Computed values

compound	system	method	remark	result
amorphous phase of In-Ga-Zn-O with 2:1:3 cation stoichiometry	O atom (bonded to 3 In and 1 Zn; 3.91 Å from the defect) at interstitial H (charge -1; as H on metal; nearest metals Zn at 1.6 Å, In at 1.9 Å, In at 3.1 Å, In at 3.3 Å and Zn at 3.5 Å)	HSE06 on r²SCAN geometries	such values missed their lab check; a learned potential made the glass; usually not the lowest form at this charge	quadrupole coupling C_Q of ¹⁷O 2.40 MHz
an extra Ni atom in amorphous LaAlO3	charge +2, mean over cells' lowest sites	DFT-r2SCAN	a learned potential made the glass	Bader charge of Ni 1.10 e; net spin moment 1 μB
anatase titanium dioxide	Ti monovacancy (VTi), spin-polarized, total moment 1 μB at charge state -1 and 0 μB at charge state -2, not the lowest-energy structure but a metastable one at charge state -1	HISS	one charge is never the lowest (negative U); this method missed its lab check	transition level above valence band (-1/-2) 2.43 eV; transition level below conduction band (-1/-2) 2.03 eV
N vacancy close to the Al0.25Ga0.75N(0001)/Al2O3 interface	4.0 Å into the Al0.25Ga0.75N from interface 1, the Ga face, (0001), of Al0.25Ga0.75N against Al2O3, total charge +1, reaction: the N vacancy + H2 → 2 H on its cations	DFT-r2SCAN	one path at one site in one model; the H2 is bound to the site; a doubtful saddle; no saddle lies above both ends; not checked against measurements	reverse barrier 1.85 eV
gaseous GaBr3(py)	name: tribromo(pyridine)gallium	binary-encounter-Bethe (BEB) theory on G0W0 levels//ωB97X-D3(BJ)	not checked against measurements	total electron-impact ionization cross section at 70 eV 28.2 Å²; total electron-impact ionization cross section at 100 eV 27.0 Å²; total electron-impact ionization cross section at 200 eV 21.1 Å²; total electron-impact ionization cross section at 500 eV 12.4 Å²; total electron-impact ionization cross section at 1000 eV 7.56 Å²
amorphous In-Ga-Zn oxide (In:Ga:Zn = 1:3:6)	interstitial H (charge +1)	DFT-r2SCAN	not checked against measurements; a learned potential made the glass; with the core hole its sign may differ; some sites aren't minima in HSE06; some sites include a lasting rearrangement of the glass	scatter (1σ) of the initial-state O 1s binding-energy shift (among 31 sites, each averaged over the O other than a hydroxyl's within 4 Å of the defect, relative to the same atoms without it) 0.08 eV
splitting of chemisorbed PH2 into adsorbed PH and a hydrogen adatom on Al-terminated NiAl(100)	-	RPBE//rev-vdW-DF2	-	activation barrier from the adsorbed reactant 0.70 eV
bare CoSi2(111), ending in a Si-Co-Si trilayer	surface Co atom (bonded to 7 Si, and to In of the adsorbate; 0.6 Å below the adsorbate-free surface's top heavy atom; one of 3 alike) beside reacted InMe3 (split into CH3In (on Co and Si), CH3 (on Co and Si) and CH3 (on Si)), coverage 0.91 per nm²	RPBE ΔSCF on r²SCAN+rVV10 geometries	its lab check passed, but had no case like this; other products may be lower	core-level Co 2p3/2 binding-energy shift (relative to the substrate's own line) -0.22 eV